crystal; space group; functional; DOS effective mass m*_DOS (holes) [m0]; N_v at 300 K [cm^-3]; splitting of the top two valence bands [eV]
monoclinic AsP3; Cm, no. 8; r²SCAN+rVV10; 0.37; 5.7e+18; 1.55
monoclinic Ga(HF2)F2; C2/c, no. 15; r²SCAN+rVV10; 16; 1.6e+21; 0.00
o'-P2O5; -; r²SCAN+rVV10; 9.9; 7.8e+20; 0.00
triclinic Bi2N2Se3; P-1, no. 2; r²SCAN+rVV10; 1.4; 4e+19; 0.69
Cu(C4H4N2)(SCN); P21; r²SCAN+rVV10; 4.8; 2.6e+20; 0.02
triclinic SrB2O(OH)6·2H2O; P-1, no. 2; r²SCAN+rVV10; 14; 1.3e+21; 0.02
monoclinic GaIrSe3; P21/m, no. 11; r²SCAN+rVV10; 1.7; 5.4e+19; 0.29
monoclinic Tl2SeO3; C2/m, no. 12; r²SCAN+rVV10; 1.8; 6.2e+19; 0.31